Simulation summary

With a mean-field microkinetic model on rev-vdW-DF2 (worse than guessing on published processes), we obtain for thermal ALD, film: CoSi$_2$, starting surface: CoSi$_2$(111), Si-terminated, pulse sequence: CoH(PF$_3$)$_4$, SiH$_2$I$_2$ (doses: 10 Pa for 2 s then 100 Pa for 10 s, with 5 s purges) (remark: this model missed its lab check; growth from the precursor alone may be false; no growth of CoSi2; that may be false, as this functional puts deposition too far uphill) a net GPC (Co, 400 °C) of 0.065 atoms/nm² and a net GPC (Si, 400 °C) of 0.13 atoms/nm².

With a mean-field microkinetic model on optB88-vdW//rev-vdW-DF2 (worse than guessing on published processes), we obtain for thermal ALD of Co on Co(0001) from Co(iPr-amd)2, then O2, then NH3 (doses: 10 Pa for 2 s then 100 Pa for 10 s then 100 Pa for 10 s, with 5 s purges, iPr-amd: N,N'-diisopropylacetamidinate) (remark: this model missed its lab check; the precursor already loosens a ligand as it lands; the model has no sink for the precursor's carbon, so any that stays limits growth; saturation is unsure, as dense layers rebuild the surface; no growth of Co, with solid Co3O4 favoured; that may be false, as this functional puts deposition too far uphill) a net GPC (Co, 100 °C) of 0.00 atoms/nm² and a net GPC (Co, 200 °C) of 0.00 atoms/nm².